DFT results

transition-state theory on optB88-vdW//r2SCAN+rVV10 run on clean (100)-oriented TiN surface, dicarbonyl(cyclopentadienyl)(ethyl)ruthenium adsorbed on a full inhibitor layer of butanethiol (bound by BuSH → C4H9S* + ½ H2; 5.6 per nm²), less one molecule per cell,, 1.78 nm² surface unit cell, gas-phase pressure of 10 Pa (remark: not checked against measurements; its electronic state is in doubt; the reference layer relaxed to a lower form; with estimated vibrations) finished: lg θeq for molecular adsorption at 250 °C, with no reactions considered = -8.7
transition-state theory on rev-vdW-DF2//r2SCAN+rVV10 run on W (110), bare, tetrakis(dimethylamido)hafnium adsorbed on a full inhibitor layer of (tert-butyl)(dimethylamino)dimethylsilane (bound by SiMe2(tBu)(NMe2) → SiC8H20N* + ½ H2; 2.0 per nm²), less one molecule per cell,, 1.48 nm² surface unit cell, gas-phase pressure of 10 Pa (remark: not checked against measurements; with estimated vibrations) finished: lg θeq for molecular adsorption at 250 °C, with no reactions considered = -12.0
transition-state theory on rev-vdW-DF2//r2SCAN+rVV10 run on amorphous MoO3 with 4.1 OH per nm² (a model of molybdenum's native oxide), carrying the product of O-H* + MoF6 → O-MoF5* + HF, H2 adsorbed, 1.46 nm² cell, gas at 10 Pa (remark: not checked against measurements; one patch of a glass that a learned potential made; the precursor's own reaction is doubtful) finished: lg θeq for molecular adsorption at 250 °C, with no reactions considered = -7.4
transition-state theory on rev-vdW-DF2//r2SCAN+rVV10 run on amorphous SiO₂ with a surface F density of 4.1 nm⁻², MoOCl4 adsorbed, 1.45 nm² surface unit cell, gas-phase pressure of 10 Pa (remark: not checked against measurements; one patch of a glass that a learned potential made; the slab has a lower form) finished: lg θeq for molecular adsorption at 250 °C, with no reactions considered = -8.6
transition-state theory on ωB97M-V//r2SCAN+rVV10 run on pristine amorphous Al₂O₃, bis(cyclopentadienyl)ruthenium adsorbed, 1.11 nm² surface unit cell, gas-phase pressure of 10 Pa (remark: not checked against measurements; includes a rearrangement of the surface; one patch of a glass that a learned potential made) finished: lg θeq for molecular adsorption at 250 °C, with no reactions considered = -1.7
transition-state theory on optB88-vdW//r2SCAN+rVV10 run on bare Cu(111), (1-ethyl-1,4-cyclohexadiene)(ethylbenzene)ruthenium adsorbed on a full inhibitor layer of 3-hexyne (bound by hexyne → C6H9* + ½ H2; 2.7 per nm²), 1.48 nm² cell, gas at 10 Pa (remark: not checked against measurements; with estimated vibrations) finished: lg θeq for molecular adsorption at 250 °C, with no reactions considered = -7.6
transition-state theory on rev-vdW-DF2//r2SCAN+rVV10 run on Ru (0001), bare, tricarbonyl(trimethylenemethane)ruthenium adsorbed on a full inhibitor layer of p-toluidine (bound by toluidine → C7H8N* + ½ H2; 1.9 per nm²), less one molecule per cell,, 1.57 nm² surface unit cell, gas-phase pressure of 10 Pa (remark: not checked against measurements; with estimated vibrations) finished: lg θeq for molecular adsorption at 250 °C, with no reactions considered = 0.0
transition-state theory on rev-vdW-DF2//r2SCAN+rVV10 run on surface-hydroxylated (-111)-oriented monoclinic HfO₂ carrying 2.3 terminally bound and 2.3 bridged OH per nm², tetrakis(dimethylamido)hafnium adsorbed on a full inhibitor layer of aniline (bound by aniline + OH* → C6H6N* + H2O; 4.6 per nm²), 1.31 nm² surface unit cell, gas-phase pressure of 10 Pa (remark: not checked against measurements; with estimated vibrations) finished: lg θeq for molecular adsorption at 250 °C, with no reactions considered = -10.8
transition-state theory on r2SCAN+rVV10 run on θ-TaN(0001) surface with NH at full coverage in place of the next N layer, MoO2Cl2 adsorbed, 0.89 nm² surface unit cell, gas-phase pressure of 10 Pa (remark: not checked against measurements; crowded by its periodic images; the adsorbed molecule is an ion) finished: lg θeq for molecular adsorption at 250 °C, with no reactions considered = -3.3
transition-state theory on rev-vdW-DF2//r2SCAN+rVV10 run on disordered RuO₂ layer on Ru(0001), with 3.8 OH per nm² (a model of ruthenium's native oxide), H2 adsorbed on a full inhibitor layer of bis(dimethylamino)dimethylsilane (bound by SiMe2(NMe2)2 + H* → SiC4H12N* + C2H7N; 1.9 per nm²), 1.57 nm² surface unit cell, gas-phase pressure of 10 Pa (remark: r2SCAN+rVV10 missed its lab check on layers' densities and losses; its electronic state is in doubt; one patch of a glass that a learned potential made; the reference surface relaxed to a lower form) finished: lg θeq for molecular adsorption at 250 °C, with no reactions considered = -8.2
transition-state theory on r2SCAN+rVV10 run on Mo (110), bare, H2 adsorbed on a full inhibitor layer of trimethoxy(propyl)silane (bound by Si(nPr)(OMe)3 → SiC5H13O2* + CH2O* + ½ H2; 2.0 per nm²), 1.54 nm² surface unit cell, gas-phase pressure of 10 Pa (remark: this method missed its lab check on layers' densities and losses) finished: lg θeq for molecular adsorption at 250 °C, with no reactions considered = -6.5
transition-state theory on optB88-vdW//r2SCAN+rVV10 run on a-Si₃N₄ surface bearing 4.3 NH₂ groups and 4.3 NH groups per nm², H2 adsorbed on a full inhibitor layer of butyltrihydroxysilane (bound by Si(nBu)(OH)3 + NH2* → SiC4H11O3* + NH3; 3.4 per nm²), 1.16 nm² surface unit cell, gas-phase pressure of 10 Pa (remark: r2SCAN+rVV10 missed its lab check on layers' densities and losses; one patch of a glass that a learned potential made; the slab has a lower form) finished: lg θeq for molecular adsorption at 250 °C, with no reactions considered = -8.4
transition-state theory on rev-vdW-DF2//r2SCAN+rVV10 run on wurtzite CoO(0001) with 5.7 bridging OH per nm² (a model of cobalt's native oxide), tricarbonyl(trimethylenemethane)ruthenium adsorbed on a full inhibitor layer of butanethiol (bound by BuSH + OH* → C4H9S* + H2O; 5.7 per nm²), 1.40 nm² cell, gas at 10 Pa (remark: not checked against measurements; this method nearly closes the oxide's gap; with estimated vibrations) finished: lg θeq for molecular adsorption at 250 °C, with no reactions considered = -11.4